Relaxed structures from a DFT study of Al on Zn's site next to Al on Zn's site in ZnS (F-43m)

They can include metastable forms and reference structures, such as a clean host or a free molecule. Learned potentials proposed many of the starting structures, and made any amorphous part.

A periodic cell (Al2S128Zn126, charge +2), relaxed in HSE06:
256
Lattice="-10.8506 10.8506 10.8506 10.8506 -10.8506 10.8506 10.8506 10.8506 -10.8506" pbc="T T T"
Zn 10.89 8.121 -8.115
Zn 8.121 10.888 -8.122
S 9.497 6.796 -6.798
S 14.919 6.78 -6.781
S 6.799 9.494 -6.8
Zn 5.437 5.443 -5.438
Zn 10.852 5.429 -5.428
Zn 16.279 5.42 -5.421
Zn 8.143 8.142 -5.421
Zn 5.43 10.85 -5.431
Zn 8.127 13.572 -5.411
Zn 5.42 16.273 -5.42
S 4.068 4.081 -4.069
S 9.493 4.074 -4.072
S 14.92 4.068 -4.069
S 6.785 6.785 -4.071
S 12.204 6.78 -4.068
S 4.075 9.495 -4.075
S 9.493 9.493 -4.064
S 6.782 12.203 -4.07
S 4.068 14.916 -4.069
Zn 10.856 2.717 -2.717
Zn 16.264 2.713 -2.709
Zn 8.139 5.427 -2.714
Zn 13.563 5.423 -2.712
Zn 2.72 5.461 -2.721
Zn 5.429 8.147 -2.715
Zn 10.849 8.134 -2.706
Zn 2.715 10.85 -2.716
Zn 8.136 10.852 -2.707
Zn 5.425 13.556 -2.711
Zn 2.71 16.246 -2.711
S 9.5 1.359 -1.357
S 14.913 1.359 -1.356
S 1.356 4.087 -1.357
S 6.771 4.06 -1.355
S 12.206 4.071 -1.357
S 4.07 6.788 -1.355
S 9.489 6.778 -1.354
S 1.356 9.498 -1.357
S 6.782 9.495 -1.354
S 12.207 9.492 -1.357
S 4.071 12.204 -1.357
S 1.356 14.909 -1.357
S 4.058 17.631 -1.359
S 20.379 1.319 -1.319
Al -0.006 0.034 0.005
Zn 10.857 -0.001 0.001
Zn 16.248 0.002 0.001
Zn 2.696 2.749 -0.016
Zn 8.15 2.713 -0.004
Zn 13.557 2.717 0.003
Zn 5.421 5.43 -0.003
Zn 10.85 5.423 -0.002
Zn -0.008 5.461 0.008
Zn 8.133 8.135 -0.001
Zn 13.564 8.134 -0.007
Zn 2.713 8.152 0
Zn -0.003 10.85 0.003
Zn 10.849 10.849 -0.007
Zn 5.428 10.851 0.002
Zn 2.716 13.549 0.003
Zn 0.002 16.246 -0.002
Zn 5.435 16.261 0.01
S 1.318 1.319 1.322
S 6.774 1.357 1.345
S 4.056 4.045 1.343
S 1.354 17.631 1.346
S -1.296 20.388 1.295
S 4.075 -1.354 1.363
S 9.496 -1.356 1.358
S 14.914 -1.358 1.357
S 12.207 1.358 1.357
S 17.624 1.354 1.354
S -1.357 4.081 1.356
S 9.493 4.068 1.355
S 14.92 4.074 1.359
S 1.358 6.788 1.358
S 6.776 6.775 1.356
S 12.209 6.78 1.355
S -1.363 9.495 1.362
S 4.07 9.497 1.358
S 9.492 9.495 1.354
S 1.356 12.204 1.358
S 6.785 12.209 1.359
S -1.357 14.916 1.356
S 4.068 14.917 1.356
Zn 5.447 -2.73 2.734
Zn 10.851 -2.715 2.717
Zn 16.271 -2.708 2.707
Zn 8.143 -0.002 2.712
Zn 13.556 0.001 2.713
Zn -0.046 2.746 2.747
Zn 5.428 2.709 2.716
Zn 10.85 2.713 2.712
Zn 16.261 2.721 2.723
Zn -2.725 5.443 2.725
Zn 2.709 5.43 2.708
Zn 8.134 5.42 2.708
Zn 13.561 5.429 2.714
Zn -0.002 8.147 2.717
Zn 5.421 8.138 2.708
Zn 10.841 8.128 2.693
Zn 8.137 10.849 2.707
Zn -2.718 10.85 2.717
Zn 2.715 10.851 2.715
Zn 0.002 13.556 2.713
Zn 5.428 13.559 2.715
Zn -2.708 16.273 2.707
Zn 2.722 16.261 2.722
Zn 2.733 -0.036 2.752
S 9.494 -4.075 4.074
S 14.921 -4.066 4.065
S 1.354 -1.355 4.081
S 6.783 -1.353 4.07
S 12.204 -1.356 4.068
S -1.355 1.354 4.077
S 4.057 1.357 4.061
S 9.491 1.358 4.065
S 14.92 1.353 4.068
S -4.072 4.073 4.071
S 1.357 4.06 4.058
S 6.777 4.066 4.064
S 12.21 4.07 4.071
S -1.359 6.785 4.072
S 4.068 6.775 4.063
S 9.495 6.78 4.067
S -4.087 9.494 4.087
S 1.358 9.495 4.069
S 6.78 9.497 4.067
S -1.358 12.204 4.069
S 4.071 12.209 4.073
S -4.067 14.923 4.066
S 1.353 14.921 4.067
Zn 10.853 -5.421 5.429
Zn 2.722 -2.723 5.444
Zn 8.141 -2.713 5.429
Zn 13.565 -2.704 5.42
Zn 5.425 -0.002 5.43
Zn 10.848 0 5.422
Zn 2.709 2.713 5.437
Zn 8.135 2.708 5.422
Zn 13.56 2.705 5.425
Zn -0.002 5.428 5.426
Zn 5.42 5.42 5.422
Zn 10.84 5.41 5.415
Zn -2.709 8.142 5.43
Zn 2.711 8.135 5.421
Zn 8.116 8.121 5.403
Zn 13.523 8.121 5.401
Zn 5.42 10.849 5.425
Zn 10.83 10.815 5.385
Zn -5.409 10.888 5.408
Zn 0.006 10.852 5.424
Zn -2.699 13.572 5.415
Zn 2.712 13.563 5.426
Zn 8.134 13.559 5.422
Zn -0.002 0.002 5.453
S 6.787 -4.075 6.782
S 12.204 -4.063 6.779
S 4.07 -1.356 6.783
S 9.492 -1.353 6.779
S 1.356 1.359 6.787
S 6.777 1.358 6.778
S 12.206 1.353 6.779
S -1.359 4.074 6.78
S 4.068 4.068 6.78
S 9.494 4.066 6.782
S -4.085 6.796 6.784
S 1.359 6.778 6.777
S 6.78 6.78 6.782
S 12.208 6.781 6.792
S -6.843 9.538 6.843
S -1.351 9.493 6.781
S 4.067 9.494 6.78
S 9.487 9.496 6.774
S -4.062 12.204 6.783
S 1.356 12.209 6.78
S 6.789 12.208 6.793
Zn 8.142 -5.42 8.141
Zn 5.429 -2.715 8.138
Zn 10.849 -2.699 8.137
Zn 2.714 -0.001 8.144
Zn 8.134 0 8.135
Zn -0.004 2.717 8.144
Zn 5.424 2.713 8.138
Zn 10.847 2.698 8.134
Zn -2.715 5.429 8.14
Zn 2.711 5.423 8.138
Zn 8.128 5.41 8.128
Zn 0.006 8.134 8.137
Zn 5.406 8.128 8.128
Zn 10.789 8.086 8.076
Zn 2.706 10.849 8.136
Zn 8.097 10.815 8.117
Al -8.133 10.885 8.132
Zn -2.685 10.852 8.136
Zn -5.391 13.596 8.092
Zn 10.866 -8.102 8.154
Zn -5.402 8.121 8.177
S 6.791 -6.791 9.493
S 4.073 -4.073 9.491
S 9.492 -4.063 9.492
S 6.781 -1.356 9.492
S -1.358 1.358 9.494
S 4.07 1.358 9.494
S 9.492 1.353 9.494
S -4.071 4.07 9.491
S 1.356 4.07 9.494
S 6.783 4.07 9.497
S -1.355 6.78 9.491
S 4.067 6.78 9.497
S 9.504 6.781 9.496
S -4.057 9.495 9.492
S 1.356 9.492 9.494
S 6.769 9.495 9.496
S -9.495 9.578 9.494
S -6.816 12.17 9.456
Zn 5.426 0.001 10.844
Zn 2.716 2.717 10.845
Zn 8.137 2.705 10.848
Zn 5.427 5.429 10.848
Zn 8.114 8.121 10.811
Zn 8.103 -8.105 10.896
Zn 5.424 -5.423 10.852
Zn 8.133 -2.704 10.852
Zn -2.712 2.713 10.85
Zn 0.001 5.423 10.85
Zn -8.077 8.085 10.912
Zn -2.694 8.127 10.86
Zn 2.705 8.134 10.851
Zn -5.386 10.815 10.87
S 6.778 -4.066 12.208
S 4.069 -1.358 12.201
S 1.356 1.359 12.201
S 6.78 1.353 12.208
S -1.356 4.068 12.208
S 4.071 4.074 12.208
S -4.068 6.78 12.206
S 1.353 6.778 12.211
S 6.797 6.796 12.204
Zn 2.714 0.002 13.535
Zn 5.435 2.721 13.549
Zn 5.419 -2.708 13.559
Zn 0.003 2.713 13.551
Zn -2.708 5.42 13.566
Zn 2.713 5.427 13.562
S 4.066 -4.055 14.935
S 1.358 -1.355 14.907
S -1.345 1.357 14.927
S 4.067 1.354 14.911
S -4.065 4.066 14.924
S 1.355 4.06 14.93
Zn 2.758 2.745 16.241
S -1.344 4.045 17.645
S 1.394 1.319 17.666

A periodic cell (Al2S128Zn126), relaxed in HSE06:
256
Lattice="-10.8506 10.8506 10.8506 10.8506 -10.8506 10.8506 10.8506 10.8506 -10.8506" pbc="T T T"
S 9.49 9.5 -9.492
Zn 10.848 8.142 -8.137
Zn 8.135 10.857 -8.13
S 9.496 6.781 -6.779
S 6.785 9.493 -6.772
Zn 5.429 5.423 -5.42
Zn 8.142 8.135 -5.42
Zn 5.452 10.851 -5.393
Zn 8.118 13.567 -5.44
S 4.069 4.069 -4.066
S 6.786 6.778 -4.063
S 12.213 6.786 -4.079
S 4.075 9.491 -4.057
S 9.498 9.491 -4.064
S 4.074 14.925 -4.054
S 6.797 12.213 -4.047
Zn 16.32 2.759 -2.735
Zn 2.711 5.418 -2.704
Zn 8.148 5.418 -2.717
Zn 13.609 5.47 -2.735
Zn 5.431 8.134 -2.704
Zn 10.858 8.135 -2.711
Zn 2.716 10.849 -2.703
Zn 8.149 10.849 -2.701
Zn 5.426 13.566 -2.701
Zn 2.715 16.277 -2.701
S 1.353 4.064 -1.352
S 6.781 4.073 -1.357
S 12.206 4.127 -1.377
S 4.068 6.779 -1.352
S 9.499 6.776 -1.353
S 6.787 9.492 -1.35
S 1.357 9.494 -1.349
S 4.071 12.208 -1.347
S 1.356 14.923 -1.347
Al 13.033 2.184 -0.432
Al 11.23 0.38 -0.335
Zn 5.422 0.002 -0.003
Zn 16.301 -0.01 0.041
Zn 2.712 2.709 0.001
Zn 8.1 2.73 0.034
Zn 18.984 2.713 -0.003
Zn 16.198 5.348 0.04
Zn -0.004 5.42 0.004
Zn 5.423 5.427 0.004
Zn 10.84 5.451 0.041
Zn 2.712 8.136 0.004
Zn 8.142 8.137 0.003
Zn 13.563 8.134 -0.003
Zn -0.004 10.847 0.007
Zn 5.429 10.85 0.004
Zn 2.722 13.573 0.007
Zn -0.001 16.281 0.004
S 9.669 -1.181 1.189
S 14.782 3.932 1.231
S 4.071 -1.352 1.359
S 14.91 -1.352 1.378
S 1.356 1.356 1.358
S 6.776 1.351 1.366
S 17.632 1.366 1.368
S 4.072 4.064 1.358
S 9.498 4.06 1.378
S 1.357 6.777 1.357
S 6.784 6.78 1.359
S 12.216 6.782 1.368
S 4.071 9.493 1.358
S 9.5 9.491 1.359
S 1.359 12.21 1.356
S 6.787 12.207 1.358
S -1.358 14.922 1.358
S 4.086 14.938 1.354
S 1.355 17.638 1.358
S 12.208 1.358 1.641
Zn 10.847 -2.627 2.64
Zn 8.223 -0.003 2.64
Zn 16.202 2.75 2.647
Zn 13.6 5.352 2.647
Zn 5.451 -2.698 2.704
Zn 16.281 -2.716 2.725
Zn 2.713 0.001 2.713
Zn -0.004 2.71 2.711
Zn 5.424 2.71 2.724
Zn 2.714 5.422 2.712
Zn 8.134 5.431 2.725
Zn -0.007 8.13 2.707
Zn 5.427 8.138 2.715
Zn 10.857 8.136 2.721
Zn 8.141 10.848 2.714
Zn 2.714 10.852 2.711
Zn 0.001 13.565 2.711
Zn 5.435 13.573 2.709
Zn -2.713 16.278 2.715
Zn 2.722 16.286 2.709
Zn 13.627 -0.045 2.861
Zn 10.805 2.777 2.86
S 9.516 -4.02 4.027
S 6.83 -1.334 4.027
S 17.603 4.056 4.045
S 14.906 6.753 4.045
S 4.084 -4.054 4.057
S 14.921 -4.071 4.078
S 1.355 -1.353 4.068
S 12.201 -1.385 4.115
S -1.358 1.358 4.074
S 4.071 1.353 4.073
S 9.465 1.351 4.115
S 14.963 1.373 4.119
S 1.359 4.061 4.065
S 6.779 4.071 4.078
S 12.223 4.113 4.119
S -1.366 6.771 4.059
S 4.069 6.781 4.068
S 9.493 6.786 4.078
S 1.354 9.489 4.059
S 6.78 9.497 4.071
S -1.363 12.205 4.059
S 4.076 12.212 4.061
S 1.361 14.927 4.061
Zn 5.437 -5.413 5.412
Zn 10.845 -5.397 5.404
Zn 2.721 -2.705 5.416
Zn 8.15 -2.7 5.408
Zn -0.001 0 5.429
Zn 5.453 -0.005 5.404
Zn 10.852 0.002 5.448
Zn 2.714 2.71 5.428
Zn 13.566 2.716 5.445
Zn -0.008 5.412 5.41
Zn 5.422 5.43 5.43
Zn 16.269 5.419 5.411
Zn -2.725 8.126 5.409
Zn 2.714 8.141 5.42
Zn 8.134 8.143 5.43
Zn 13.567 8.119 5.411
Zn -0.006 10.845 5.406
Zn 5.419 10.852 5.426
Zn -2.71 13.565 5.42
Zn 2.714 13.565 5.409
Zn 0.001 16.27 5.426
Zn 13.566 -2.735 5.456
Zn 8.115 2.716 5.456
Zn 10.85 5.452 5.457
S 9.496 -6.764 6.769
S 6.793 -4.057 6.768
S 12.201 -4.079 6.799
S 4.086 -1.354 6.769
S 9.492 -1.358 6.795
S 1.357 1.355 6.783
S 6.771 1.351 6.799
S 12.209 1.359 6.797
S -1.366 4.066 6.774
S 4.068 4.069 6.785
S 9.49 4.075 6.794
S -4.077 6.775 6.773
S 1.356 6.767 6.761
S 6.777 6.787 6.787
S 12.212 6.797 6.804
S -1.366 9.485 6.767
S 4.057 9.501 6.782
S 9.49 9.498 6.787
S -4.085 12.207 6.761
S 1.352 12.204 6.754
S 6.786 12.213 6.771
S -1.35 14.909 6.782
S 4.076 14.927 6.767
Zn 10.846 -8.128 8.13
Zn 8.141 -5.413 8.136
Zn 5.437 -2.709 8.136
Zn 10.848 -2.712 8.15
Zn 2.722 -0.004 8.13
Zn 8.138 -0.002 8.15
Zn -0.005 2.713 8.132
Zn 5.417 2.712 8.147
Zn 10.849 2.717 8.148
Zn -2.727 5.417 8.134
Zn 2.709 5.425 8.137
Zn 8.133 5.431 8.147
Zn -5.435 8.124 8.134
Zn -0.047 8.072 8.098
Zn 5.417 8.149 8.134
Zn 10.849 8.15 8.149
Zn -2.779 10.804 8.098
Zn 8.134 10.859 8.14
Zn -5.426 13.56 8.137
Zn 2.679 10.857 8.152
Zn 0.006 13.53 8.153
S 9.493 -9.488 9.49
S 6.789 -6.764 9.5
S 4.086 -4.061 9.5
S 9.493 -4.069 9.503
S 1.362 -1.357 9.49
S 6.781 -1.357 9.503
S -1.349 1.358 9.5
S 4.063 1.354 9.499
S 9.494 1.357 9.502
S -4.068 4.07 9.505
S 1.355 4.068 9.491
S 6.779 4.069 9.499
S -6.782 6.783 9.505
S -1.372 6.767 9.497
S 4.072 6.782 9.494
S 9.492 6.787 9.5
S 1.346 9.398 9.466
S -9.494 9.502 9.5
S -4.085 9.479 9.497
S 6.775 9.499 9.498
S -6.783 12.206 9.491
S -1.454 12.197 9.466
S 4.126 12.206 9.473
Zn 0.002 5.423 10.847
Zn 10.847 -10.844 10.852
Zn 8.115 -2.735 10.859
Zn 0.006 -0.003 10.852
Zn 5.42 -0.003 10.855
Zn -2.707 2.714 10.855
Zn 2.709 2.713 10.852
Zn 8.136 2.713 10.855
Zn 5.426 5.424 10.854
Zn -5.395 5.456 10.86
Zn -8.138 8.144 10.855
Zn 2.729 8.101 10.885
Zn 8.136 8.143 10.854
Zn -2.629 8.222 10.859
S 9.49 -6.785 12.209
S 6.748 -4.102 12.196
S 4.065 -1.36 12.209
S 9.483 -1.367 12.204
S 1.355 1.357 12.208
S 6.776 1.357 12.207
S -1.352 4.072 12.209
S 4.064 4.073 12.209
S -4.019 6.832 12.189
S 1.35 6.776 12.216
S 6.779 6.785 12.21
Zn 8.117 -5.434 13.558
Zn 5.416 -2.733 13.558
Zn 2.709 -0.003 13.562
Zn 8.13 -0.006 13.558
Zn 0.001 2.714 13.564
Zn 5.421 2.714 13.563
Zn 2.71 5.424 13.574
Zn -2.699 5.452 13.555
S 1.357 -1.357 14.925
S 6.771 -1.365 14.909
S -1.353 1.355 14.919
S 4.06 1.36 14.915
S -4.055 4.085 14.907
S 1.352 4.072 14.924
S 6.78 4.07 14.919
Zn 0 -0.001 16.279
Zn 5.411 -0.007 16.261
Zn -2.706 2.722 16.266
Zn 2.709 2.715 16.279
S 4.066 -1.366 17.624
S 1.354 1.358 17.634
Zn 2.713 -0.004 18.982

A periodic cell (Al2S128Zn126, charge +2), relaxed in DD-r2SCAN (18.4% exact exchange):
256
Lattice="-10.7866 10.7866 10.7866 10.7866 -10.7866 10.7866 10.7866 10.7866 -10.7866" pbc="T T T"
Zn 10.822 8.071 -8.063
Zn 8.071 10.822 -8.071
S 9.438 6.754 -6.754
S 6.757 9.437 -6.757
S 14.83 6.741 -6.742
S 12.131 9.44 -6.729
Zn 5.403 5.41 -5.404
Zn 10.787 5.396 -5.393
Zn 8.092 8.093 -5.386
Zn 5.397 10.786 -5.397
Zn 8.08 13.491 -5.38
Zn 5.39 16.176 -5.39
S 4.05 9.439 -4.05
S 9.436 4.05 -4.046
S 14.832 4.046 -4.045
S 4.043 4.055 -4.043
S 6.742 6.744 -4.044
S 12.132 6.741 -4.044
S 9.436 9.436 -4.038
S 6.742 12.131 -4.046
S 4.046 14.828 -4.046
Zn 10.793 2.702 -2.7
Zn 16.166 2.698 -2.694
Zn 2.703 5.428 -2.704
Zn 8.09 5.395 -2.696
Zn 13.483 5.392 -2.696
Zn 5.396 8.099 -2.696
Zn 10.785 8.086 -2.69
Zn 2.699 10.786 -2.699
Zn 8.087 10.788 -2.689
Zn 5.393 13.476 -2.694
Zn 2.695 16.15 -2.696
S 4.035 17.527 -1.351
S 20.255 1.315 -1.314
S 9.445 1.351 -1.349
S 14.825 1.351 -1.348
S 6.731 4.036 -1.344
S 12.135 4.047 -1.349
S 1.348 4.062 -1.348
S 4.045 6.748 -1.344
S 9.434 6.738 -1.345
S 1.348 9.442 -1.348
S 6.741 9.439 -1.345
S 4.046 12.132 -1.348
S 1.348 14.821 -1.348
Al -0.008 0.032 0.008
Zn 10.793 0 0.001
Zn 16.15 0.002 0.002
Zn 2.682 2.735 -0.012
Zn 8.104 2.698 -0.003
Zn 13.476 2.702 0.004
Zn 18.841 2.73 0.043
Zn -0.008 5.429 0.007
Zn 5.389 5.4 -0.001
Zn 10.787 5.392 -0.001
Zn 2.696 8.104 0.002
Zn 8.086 8.088 -0.001
Zn 13.483 8.086 -0.007
Zn -0.003 10.786 0.003
Zn 5.395 10.788 0.003
Zn 10.785 10.786 -0.007
Zn 2.699 13.47 0.004
Zn 0.001 16.15 -0.001
Zn 5.402 16.165 0.009
S 9.44 -1.347 1.349
S 1.313 1.314 1.318
S 17.52 1.345 1.347
S 6.735 1.351 1.338
S 4.034 4.023 1.339
S 9.438 4.045 1.348
S -1.347 4.055 1.347
S 6.737 6.737 1.349
S 12.137 6.741 1.348
S 9.437 9.44 1.347
S -1.35 14.828 1.349
S 4.043 14.83 1.348
S 1.344 17.527 1.339
S -1.294 20.264 1.293
S 14.825 -1.35 1.35
S 4.05 -1.345 1.355
S 12.134 1.351 1.35
S 14.832 4.05 1.351
S 1.35 6.748 1.351
S -1.354 9.439 1.354
S 4.046 9.442 1.351
S 1.347 12.132 1.351
S 6.745 12.138 1.35
Zn 5.414 -2.712 2.717
Zn 10.786 -2.698 2.701
Zn 16.173 -2.693 2.693
Zn 2.717 -0.034 2.739
Zn 8.095 -0.001 2.697
Zn 13.476 0.001 2.699
Zn -0.044 2.73 2.732
Zn 5.399 2.694 2.701
Zn 10.786 2.697 2.697
Zn 16.166 2.705 2.706
Zn -2.707 5.41 2.707
Zn 2.694 5.4 2.695
Zn 8.088 5.39 2.693
Zn 13.481 5.396 2.698
Zn -0.002 8.099 2.701
Zn 5.39 8.091 2.693
Zn 10.777 8.081 2.679
Zn -2.701 10.786 2.701
Zn 2.698 10.788 2.7
Zn 8.089 10.786 2.691
Zn 0.001 13.476 2.698
Zn 5.395 13.48 2.698
Zn -2.694 16.176 2.693
Zn 2.704 16.165 2.707
S 14.832 -4.042 4.043
S 6.742 -1.344 4.046
S 12.131 -1.348 4.045
S 14.833 1.345 4.044
S 4.035 1.351 4.038
S 9.435 1.351 4.042
S -4.046 4.048 4.046
S 1.35 4.036 4.036
S 6.739 4.044 4.042
S 12.138 4.047 4.048
S -1.349 6.744 4.048
S 4.046 6.737 4.04
S 9.439 6.741 4.046
S 1.35 9.439 4.046
S 6.741 9.443 4.044
S -1.351 12.131 4.047
S 4.047 12.138 4.048
S -4.045 14.834 4.044
S 1.343 14.833 4.044
S 9.437 -4.05 4.05
S -1.347 1.345 4.053
S -4.061 9.437 4.061
Zn 5.395 -5.396 5.397
Zn 10.787 -5.387 5.397
Zn 2.705 -2.706 5.411
Zn 8.092 -2.695 5.397
Zn 13.484 -2.688 5.389
Zn -0.003 0.001 5.422
Zn 5.394 -0.001 5.399
Zn 10.783 0.001 5.391
Zn 2.694 2.698 5.406
Zn 8.087 2.694 5.392
Zn 13.481 2.689 5.392
Zn -0.001 5.396 5.395
Zn 5.39 5.39 5.391
Zn 10.777 5.379 5.385
Zn -2.691 8.094 5.398
Zn 2.697 8.089 5.389
Zn 8.068 8.075 5.373
Zn 13.447 8.071 5.367
Zn -5.376 10.822 5.375
Zn 0.006 10.788 5.393
Zn 5.388 10.786 5.392
Zn 10.765 10.753 5.353
Zn -2.685 13.491 5.385
Zn 2.696 13.484 5.393
Zn 8.084 13.481 5.389
S 6.745 -4.05 6.742
S 12.132 -4.039 6.74
S 4.046 -1.347 6.743
S 9.435 -1.345 6.74
S 12.135 1.346 6.739
S 1.348 1.351 6.747
S 6.737 1.351 6.74
S -1.351 4.05 6.741
S 4.045 4.045 6.741
S 9.438 4.043 6.744
S 1.352 6.738 6.737
S 6.74 6.741 6.744
S -4.059 6.754 6.743
S -1.343 9.437 6.741
S 4.043 9.44 6.74
S 9.431 9.441 6.737
S -4.039 12.132 6.745
S 1.348 12.138 6.74
S 12.138 6.741 6.751
S -6.798 9.477 6.797
S 6.747 12.137 6.752
Zn 10.726 8.036 8.03
Zn -5.36 13.516 8.048
Zn 10.799 -8.052 8.103
Zn 8.092 -5.387 8.092
Zn 5.396 -2.698 8.091
Zn 10.786 -2.682 8.089
Zn 2.698 -0.001 8.096
Zn 8.086 0.001 8.088
Zn -0.003 2.702 8.095
Zn 5.392 2.697 8.092
Zn 10.783 2.683 8.087
Zn -2.698 5.396 8.092
Zn 2.695 5.392 8.09
Zn 8.079 5.379 8.082
Zn -5.368 8.072 8.127
Zn 0.008 8.086 8.088
Zn 5.374 8.081 8.082
Al -8.083 10.819 8.083
Zn -2.669 10.788 8.089
Zn 2.69 10.786 8.088
Zn 8.048 10.753 8.07
S 6.75 -6.75 9.436
S 4.048 -4.048 9.436
S 9.437 -4.039 9.435
S 1.348 -1.35 9.438
S 6.74 -1.348 9.436
S 9.436 1.345 9.438
S -1.35 1.351 9.438
S 4.045 1.351 9.439
S -4.048 4.047 9.435
S 1.348 4.047 9.438
S 6.742 4.047 9.443
S -1.347 6.741 9.434
S 4.043 6.741 9.442
S 9.447 6.741 9.442
S -4.034 9.44 9.436
S 1.348 9.437 9.438
S 6.729 9.44 9.442
S -9.439 9.513 9.439
S -6.774 12.101 9.405
Zn 5.391 -5.391 10.787
Zn 8.086 -2.688 10.787
Zn 5.394 0.001 10.781
Zn -2.696 2.697 10.785
Zn 2.699 2.702 10.782
Zn 8.089 2.689 10.785
Zn 0.001 5.392 10.786
Zn 5.393 5.396 10.786
Zn -8.031 8.036 10.847
Zn -2.678 8.081 10.795
Zn 2.688 8.086 10.788
Zn 8.063 8.072 10.75
Zn -5.353 10.753 10.808
S 6.739 -4.042 12.135
S 4.045 -1.35 12.13
S 6.74 1.345 12.136
S 1.347 1.351 12.13
S -1.349 4.045 12.135
S 4.046 4.049 12.137
S -4.045 6.741 12.132
S 1.344 6.738 12.14
S 6.755 6.754 12.134
Zn 5.389 -2.693 13.477
Zn 2.697 0.002 13.456
Zn 0.001 2.698 13.471
Zn 5.403 2.705 13.47
Zn -2.693 5.39 13.485
Zn 2.695 5.395 13.483
S 4.044 -4.032 14.845
S 1.35 -1.347 14.82
S 4.043 1.345 14.824
S -1.339 1.35 14.839
S -4.042 4.044 14.834
S 1.344 4.036 14.842
Zn 2.739 2.73 16.145
S -1.339 4.024 17.539
S 1.382 1.314 17.559
